DFT results

DFT (PBEsol) run on ordered Ba1.5Sr0.5GeO3 (P-3m1), biaxial ε_∥ = -1%, (10-10) plane finished: m_h* (harmonic average over directions) = 1.052 m0, strain-induced change in total energy = 0.657 meV per atom, average in-plane normal stress (+ tensile, − compressive) = -0.649 GPa
v2-sregTM run on CaMg2Hg3O6 (C2/m) finished: m_h* (harmonic average over directions) = 1.271 m0
vdW-DF2 run on ordered Sn0.2Ge0.2Si0.6 (Imm2) finished: m_h* (harmonic average over directions) = 0.132 m0
DFT-LDA run on SnSi5C6 (R3) finished: m_h* (harmonic average over directions) = 0.695 m0
TPSS run on tetragonal VLaO4 (I41/amd), uniaxial strain ∥ [100]: +2% (remark: doubtful) finished: m_h* (harmonic average over directions) = 1.548 m0
DFT (PBEsol) run on Al7P4Sb3 (R3) finished: m_h* (harmonic average over directions) = 0.302 m0, Voigt–Reuss–Hill shear modulus = 37.11 GPa, E_Hill = 94.62 GPa, stiffness matrix element C11 = 126.1 GPa, stiffness matrix element C12 = 45.34 GPa
DFT (PBEsol) run on MgMnSe2 (P-4m2), +2% biaxial strain in the (001) plane, other dimensions held finished: m_h* (harmonic average over directions) = 0.345 m0, largest atomic spin magnetic moment = 4.303 μB, magnetocrystalline anisotropy K per atom (K > 0 for an easy axis) = 0.025 meV per atom, K_MCA (> 0 for an easy axis) = 0.154 MJ/m³, orbital magnetic moment μ_L of the most magnetic species = 0.012 μB, strain-induced change in total energy = 6.588 meV per atom
DFT-LDA run on TiPbZnMgO6 (R3) finished: m_h* (harmonic average over directions) = 2.028 m0
OFR2 run on CuIn5S4Se4 (P-42m) (remark: doubtful) finished: m_h* (harmonic average over directions) = 0.443 m0
r2SCAN meta-GGA run on SnHfSr2O6 (C2/m) (remark: doubtful) finished: m_h* (harmonic average over directions) = 2.016 m0
DFT (PBEsol) run on tetragonal SiS2 (I-42d), at 3 GPa finished: m_h* (harmonic average over directions) = 0.918 m0
r2SCAN meta-GGA run on Zn3STe2 (P3m1), -0.5% uniaxial strain along [1-100] finished: m_h* (harmonic average over directions) = 0.327 m0